Q: What does DFT-r2SCAN give for In$_{6}$ZrSc (P4/mmm)?
A: The interband part of Im ε(ω) at a photon energy of 3 eV is 15 and the interband part of Im ε(ω) at a photon energy of 5 eV is 9.1.

Q: What does DFT-r2SCAN give for NiMo (Cmcm)?
A: The interband part of Im ε(ω) at a photon energy of 3 eV is 28 and the interband part of Im ε(ω) at a photon energy of 5 eV is 10.

Q: What does r²SCAN+rVV10 give for Ce3TiSb5 (P63/mcm)?
A: The interband part of Im ε(ω) at a photon energy of 3 eV is 13 and the interband part of Im ε(ω) at a photon energy of 5 eV is 11.

Task: estimate the DFT-r2SCAN result for NdCr2Si2 (I4/mmm, no. 139).
Answer: interband part of Im ε(ω) at a photon energy of 0.5 eV 11, interband part of Im ε(ω) at a photon energy of 0.75 eV 27, interband part of Im ε(ω) at a photon energy of 1 eV 21, interband part of Im ε(ω) at a photon energy of 1.25 eV 18, interband part of Im ε(ω) at a photon energy of 1.5 eV 13 and interband part of Im ε(ω) at a photon energy of 2 eV 24

Q: What does r²SCAN+rVV10 give for Bi$_{2}$InCs$_{2}$ (C2/m)?
A: The interband part of Im ε(ω) at a photon energy of 3 eV is 11 and the interband part of Im ε(ω) at a photon energy of 5 eV is 5.1.

Q: What does DFT-r2SCAN give for SnAuMg$_{4}$ (R$\bar{3}$m)?
A: The interband part of Im ε(ω) at a photon energy of 0.5 eV is 36, the interband part of Im ε(ω) at a photon energy of 0.75 eV is 65, the interband part of Im ε(ω) at a photon energy of 1 eV is 31, the interband part of Im ε(ω) at a photon energy of 1.25 eV is 16, the interband part of Im ε(ω) at a photon energy of 1.5 eV is 11 and the interband part of Im ε(ω) at a photon energy of 2 eV is 6.6.

Q: What does DFT-r2SCAN give for InMg$_{4}$Sr$_{5}$ (P4/mmm)?
A: The interband part of Im ε(ω) at a photon energy of 3 eV is 4.9 and the interband part of Im ε(ω) at a photon energy of 5 eV is 1.7.

Task: estimate the DFT-r2SCAN result for SrMg4Si2 (P42/mnm).
Answer: interband part of Im ε(ω) at a photon energy of 0.5 eV 41, interband part of Im ε(ω) at a photon energy of 0.75 eV 23, interband part of Im ε(ω) at a photon energy of 1 eV 17, interband part of Im ε(ω) at a photon energy of 1.25 eV 19, interband part of Im ε(ω) at a photon energy of 1.5 eV 22 and interband part of Im ε(ω) at a photon energy of 2 eV 25

Task: estimate the DFT-r2SCAN result for Ti6PtTe2 (P-62m).
Answer: interband part of Im ε(ω) at a photon energy of 3 eV 19 and interband part of Im ε(ω) at a photon energy of 5 eV 7.9

Task: estimate the DFT-r2SCAN result for GaInZn$_{2}$Zr$_{2}$ (P$\bar{6}$m2).
Answer: interband part of Im ε(ω) at a photon energy of 3 eV 15 and interband part of Im ε(ω) at a photon energy of 5 eV 10

Q: What does DFT-r2SCAN give for Ga$_{3}$AcSr (Cmcm)?
A: The interband part of Im ε(ω) at a photon energy of 3 eV is 14 and the interband part of Im ε(ω) at a photon energy of 5 eV is 6.4.

Q: What does DFT-r2SCAN give for Ga$_{2}$ZnCu$_{4}$Mg (P4/mmm)?
A: The interband part of Im ε(ω) at a photon energy of 3 eV is 16 and the interband part of Im ε(ω) at a photon energy of 5 eV is 5.7.